Zr-doped monoclinic HfO2 (P21/c) with 50% of cation sites substituted, zero stress, one Hf16Zr16O64 special quasirandom structure (SQS) by r2SCAN+rVV10 (remark: not checked against measurements) → average high-frequency dielectric constant ε_∞ 4.74
reaction IrBr3⁺(g) → IrBr2(g) + Br⁺(g) by ωB97M-V//ωB97X-D3(BJ) (remark: not checked against measurements; a ground state's spin is unsure) → dissociation energy D_0 4.25 eV
β-Si3N4(0001) surface with 6.0 NH2 and 6.0 NH groups per nm², etch step (*N)SiF3 + PF5(g) → *N(PF4) + SiF4(g) (PF5 breaking the last Si-N back bond; once the site has reacted with 2 HF; the site also has a dative bond), 1.50 nm² surface cell by HSE06-D3(BJ)//r2SCAN+rVV10 (remark: not checked against measurements; other bonds change too; the reference surface relaxed to a lower form) → ΔE_rxn (separated reactants → separated products) 0.00 eV
aqueous cleavage of the Si-C bond of Si(OH)3-C2H5 (a cluster model of a low-k film, as made or after a plasma) by F⁻, with 3 extra explicit water molecules and 1 M etchant, via an associative route by r2SCAN-D4/SMD//B3LYP-D4 (remark: this method missed its lab check) → largest free energy barrier at 25 °C measured from the reactants or any preceding minimum 154.0 kJ mol⁻¹, per-bond log10 TST rate (rate in s⁻¹) for 1 M etchant at T = 25 °C -14.2
ditantalum nitride (P-3m1, No. 164), randomly distributed O_N substitutional defects, mean over directions with stationary atoms, defect-to-lattice-site ratio 12.1:100, or 36% of the nitrogen positions by PBEsol + Kubo-Greenwood (remark: not checked against measurements; the extrapolation to zero broadening is over 20% unsure; a cell changed shape, which a film might not allow) → residual resistivity ρ_0 19.4 micro-ohm cm, residual resistivity per unit defect concentration 1.6 μΩ cm per % of sites
gas-phase reaction Sn(NMe2)4 + H2S → Sn(NMe2)3(SH) + HNMe2 by ωB97M-V//PBE0-D3(BJ) (remark: not checked against measurements; the reactants first form a complex; the barrier from the reactants' complex may be much higher) → H_TS − ΣH(separated reactants) at 298 K, one step -2.4 kJ mol⁻¹, single-step activation free energy from separated reactants at 298 K and 1 bar 37 kJ mol⁻¹, single-step activation free energy from separated reactants at 500 K and 1 bar 65 kJ mol⁻¹, single-step activation free energy from separated reactants at 700 K and 1 bar 93 kJ mol⁻¹
free-standing pristine monolayer 1H-MoS2, at 2% biaxial tension by r2SCAN+rVV10 → E_HOMO vs. vacuum -6.02 eV, E_LUMO − E_vac -4.72 eV
a-In2O3, O atom (bonded to 4 In at 2.14 to 2.36 Å), defect-free, melt-quenched sample 1 by LAK on r2SCAN geometries (remark: such values missed their lab check; a learned potential made the glass) → ¹⁷O quadrupolar coupling constant C_Q -2.40 MHz
3C-SiC (F-43m), vacancy of Si, net spin 2 μB at charge 0 and 3 μB at charge -1, in a metastable form at charge 0 by HSE06 hybrid DFT (remark: may be a broken-symmetry spin state) → acceptor level (0/−) above E_v 1.32 eV, acceptor level (0/−) below E_c 0.90 eV
the gas-phase ion-pair formation e⁻ + BMe2(SMe) → BMe2⁺ + SMe⁻ + e⁻ by ωB97M-V//ωB97X-D3(BJ) (remark: not checked against measurements) → thermochemical threshold at 0 K 8.66 eV
Ru (Fm-3m), Ni on Ru's site at the intrinsic stacking fault on (111) by RPBE on r2SCAN geometries (remark: not checked against measurements) → segregation energy at the site closest to the fault plane (negative = bound) 0.205 eV, ΔE_seg (most favorable site near the fault, negative = segregation favored) -0.033 eV
AlCl3 adsorbed on bare W-terminated WC(0001), undissociated, 1.14 molecules/nm² by rev-vdW-DF2 (remark: the same calculation in r2SCAN+rVV10 missed its lab check; counts from the monomer, though the vapour can be largely dimers; at best metastable, as a reacted form is lower in r2SCAN+rVV10) → adsorption energy E_ads (negative = exothermic) -2.48 eV
InGaZnO4 in a low-density amorphous state at 5.53 g/cm³, O atom (bonded to 1 In, 2 Ga and 1 Zn; 3.46 Å from the defect) at interstitial H (charge -1; as H on metal; nearest metals In at 1.7 Å, Ga at 2.9 Å, In at 2.9 Å, Ga at 3.4 Å and Ga at 3.5 Å) by LAK on r2SCAN geometries (remark: such values missed their lab check; a learned potential made the glass; usually not the lowest form at this charge; includes a lasting rearrangement of the glass) → ¹⁷O quadrupolar coupling constant C_Q -2.18 MHz
bare (0001)-oriented cobalt surface, C atom (bonded to 2 H, O and C) of intact adsorbed EtOH, areal coverage of 1.19 per square nanometer by r2SCAN+rVV10 → C–H bond length 1.09 angstrom, C–O bond length 1.45 angstrom, bond distance R(C–C) 1.51 angstrom, height z (z = 0 at the top heavy atom of the adsorbate-free surface) 3.2 angstrom
amorphous InGaZnO_x (In/Ga/Zn molar ratio 2/1/1), O atom (bonded to 3 In and 1 Zn at 1.96 to 2.31 Å), defect-free, melt-quenched sample 6 by r2SCAN with semicore states (remark: such values missed their lab check; a learned potential made the glass) → ¹⁷O quadrupolar coupling constant C_Q 0.87 MHz
hydroxylated monoclinic HfO2(001) surface (7.6 bridging OH/nm²), C atom (in C3H9Si; bonded to 3 H and Si; one of 3 alike) of reacted SiMe3Cl (split into C3H9Si (on O) and Cl (on Hf)), areal coverage of 0.95 per square nanometer by HSE06 ΔSCF on r2SCAN+rVV10 geometries (remark: not checked against measurements; other products may be lower) → C 1s BE shift referenced to C attached to 3 H and one Si in chlorotrimethylsilane vapor -1.27 eV